crystal & space group & system & method & remark & result & measured \\
\hline
ZrTiCN & No. 160 & - & AM05 & - & calculated band-gap energy 0.00 eV & - \\
PbCu2GeSe4 & No. 82 & - & DFT-PBE & - & ρ 5.756 g cm⁻³; mean nearest-neighbor separation 2.518 angstrom; unit cell dimension a 5.887 angstrom; unit-cell edge length c 12.03 angstrom; average distance from the Cu site to its 4 nearest neighbors 2.472 angstrom & - \\
NbInSr2O6 & No. 123 & - & DFT-r2SCAN & - & heat of formation -2.80 eV atom⁻¹ & - \\
Al3GaN4 & No. 8 & - & DFT-r2SCAN & - & unit cell dimension a 10.08 angstrom; lattice parameter b 6.249 angstrom; unit-cell edge length c 7.393 angstrom; ρ 4.030 g cm⁻³; mean nearest-neighbor separation 1.893 angstrom; β (conventional cell) 133.0 deg & - \\
TaS2 & - & nanosheet, same cell size and shape as TaSe2 & DFT (LDA) & - & DOS near E_F (about ±0.2 eV) 0.636 states/eV per atom & - \\
Cd4SeS3 & P-43m & - & DFT-PBEsol & - & ρ 5.060 g cm⁻³; mean nearest-neighbor separation 2.544 angstrom; unit cell dimension a 5.897 angstrom; average distance from the Cd site to its 4 nearest neighbors 2.554 angstrom & - \\
Ca3BaO4 & No. 12 & biaxially strained by -1.5% in the (010) plane & PBE+D3(BJ) & - & elastic strain energy 4.201 meV atom⁻¹; mean biaxial stress (tension positive) -2.876 GPa & - \\
B2 CoFe & No. 221 & - & DFT-PBEsol & - & DOS near E_F (about ±0.2 eV) 0.751 states/eV per atom; average electron speed at the Fermi level 3.419 10⁵ m/s; spin polarisation in the vicinity of the Fermi level -62.21 %; highest spin moment of any atom 2.754 μB & ordered moment = 2.8 μB (for Fe, ordered alloy, approximate, neutron diffraction and magnetization) \\
CuAu-I-type Ga2AsSb & - & - & PET-OMAD-S+D3(BJ) (machine-learned potential) & - & Voigt–Reuss–Hill shear modulus 33.69 GPa; E_VRH 85.53 GPa; second-order elastic constant C11 111.0 GPa; second-order elastic constant C12 26.17 GPa; second-order elastic constant C13 47.65 GPa; second-order elastic constant C33 91.04 GPa & - \\
AlGaP2 & No. 115 & - & DFT-r2SCAN & - & volume per atom 20.6 Å³ per atom & - \\
NiCoRuSi6 & No. 156 & biaxially strained by +0.75% in the (0001) plane & MACE-MPA-0 (machine-learned potential) & - & volume per atom 13.9 Å³ per atom & - \\
Ge2ZrSnO6 & No. 160 & biaxially strained by +1% in the (10-10) plane & DFT (LDA) & - & calculated smallest valence-to-conduction band gap at the same k-point 2.727 eV & - \\
Zn3H4O5 & No. 164 & - & GW (G0W0 from PBE) & - & calculated smallest valence-to-conduction band gap at the same k-point 3.498 eV & - \\
RuFeCr2N & No. 123 & biaxially strained by +2% in the (110) plane & r2SCAN+rVV10 & - & calculated band-gap energy 0.00 eV & - \\
Pb3GeSi6 & R3m & - & DFT-PBEsol & - & heat of formation 0.35 eV atom⁻¹ & - \\
delafossite YCuO2 & No. 166 & - & DFT-PBEsol & - & volume per atom 15.1 Å³ per atom & - \\
Zr3HfC2Ge2 & No. 35 & - & SevenNet-0 (machine-learned potential) & doubtful: it relaxed to a cell whose proportions differ from the given one's by over 8%; without LO-TO splitting & ω_max(Γ) 672 cm⁻¹ & - \\
Zr3HfO8 & No. 3 & - & DFT-PBE & without LO-TO splitting & ω_max(Γ) 748 cm⁻¹ & - \\
FePd & No. 221 & same cell size and shape as CoFe & DFT-PBEsol & - & DOS near E_F (about ±0.2 eV) 1.328 states/eV per atom; highest spin moment of any atom 2.696 μB & unstrained FePd (CuAuI type, P4/mmm): ordered moment = 2.85 μB (for Fe) \\
CuAu-type GaInP2 & - & - & DFT-PBEsol & - & Debye characteristic temperature from elastic data 350.2 K & - \\
Mg3Zn2O5 & R-3m & +3% uniaxial strain along [0001] & DFT-HSE06 & - & calculated band-gap energy 4.49 eV & - \\
SnPbO2 & No. 99 & (001) biaxial strain, ε_∥ = +3.6%, ε_⊥ = 0 & rev-vdW-DF2 & - & elastic strain energy 20.45 meV atom⁻¹; mean biaxial stress (tension positive) 4.656 GPa & - \\
FeCdO2 & No. 123 & - & rev-vdW-DF2 & - & ρ 7.077 g cm⁻³; mean nearest-neighbor separation 2.070 angstrom; unit cell dimension a 3.860 angstrom; unit-cell edge length c 3.154 angstrom; average distance from the Fe site to its 4 nearest neighbors 1.930 angstrom & - \\
ScMgKN2 & No. 115 & uniaxial strain ε = +2.4% along [001] & DFT-PBEsol & - & unit cell dimension a 3.894 angstrom; unit-cell edge length c 6.353 angstrom; ρ 2.351 g cm⁻³; mean nearest-neighbor separation 2.304 angstrom; d_min(Mg–first shell) 2.120 angstrom; largest Mg–ligand distance in the first coordination shell 2.120 angstrom & - \\
TlAl2P3 & I-4m2 & - & PET-OMat-S (machine-learned potential) & - & bulk modulus 69 GPa & - \\
NbTaC2 & No. 123 & - & optB86b-vdW & - & DOS near E_F (about ±0.2 eV) 0.343 states/eV per atom; average electron speed at the Fermi level 8.476 10⁵ m/s; Voigt–Reuss–Hill shear modulus 213.8 GPa; E_VRH 524.9 GPa; second-order elastic constant C11 593.5 GPa; second-order elastic constant C12 236.0 GPa & - \\
PtIr3Cu6 & No. 187 & biaxially strained by -1.2% in the (0001) plane & DFT-PBEsol & - & out-of-plane strain normal to (0001) 0.984 % & - \\
CdZnS2O8 & No. 38 & - & DFT-PBEsol & - & volume per atom 11.8 Å³ per atom & - \\
Cs2GeCl6 & No. 225 & biaxially strained by -1.5% in the (001) plane & PET-MAD-S 1.6 (machine-learned potential) & - & lowest zone-center optical phonon frequency (negative if imaginary) 54.21 cm⁻¹ & - \\
AlGaIn2Se6 & No. 146 & uniaxial strain ε = +1.5% along [0001] & SevenNet-l3i5 (machine-learned potential) & - & volume per atom 24.4 Å³ per atom & - \\
PBr3 & P63 & +1% biaxial strain in the (0001) plane & rev-vdW-DF2 & - & volume per atom 32.6 Å³ per atom & - \\
TaNb3WC5 & R3m & - & PET-MAD-S 1.6 (machine-learned potential) & - & bulk modulus 267 GPa & - \\